Simulation summary

compound & space group & case & method & remark & result \\
\hline
Al5Fe6Mn & Cmmm & (010) surface plane, 18.0 Å thick film & BLYP & - & magnetic moment 0.54 μ_B/atom \\
SnLaSe & P4/nmm & (100) surface plane, 4.2 Å thick film & DFT (LDA) & doubtful & density of states within about 0.2 eV of the Fermi energy 0.176 states/eV per atom \\
LuOBiS2 & P4/nmm & - & SevenNet-0+D3(BJ) (machine-learned potential) & - & atomic volume 20.5 Å³/atom \\
AlTi7 & Fm-3m & Ga_{Al}, 1 out of 4 & DFT-HSE06 & doubtful: it includes the strain energy of another functional's geometry & ΔE_sub -0.13 eV \\